First-principles data

Crystal & Case & Theory & Remark & Ru 3d5/2 binding energy (referenced to the Fermi level, calibrated to one measured line) [eV] & ΔBE(Ru 3d5/2) vs. the substrate peak [eV] & Initial-state contribution to the Ru 3d5/2 core-level shift relative to the substrate peak [eV] & Final-state component of the Ru 3d5/2 CLS (referenced to the substrate line) [eV] \\
\hline
bare Ru(0001) slab & surface Ru atom (bonded to H and 9 Ru, and to C of the adsorbate; level with the adsorbate-free surface's top heavy atom) beside intact adsorbed W(NtBu)2(NMe2)2, surface coverage 0.63 nm⁻² & r²SCAN ΔSCF on r²SCAN+rVV10 geometries & its lab check passed, but had no case like this; partly dissociated, with a bond stretched by over 18%; at best metastable, as a reacted form is lower & 279.71 & -0.29 & -0.25 & -0.04 \\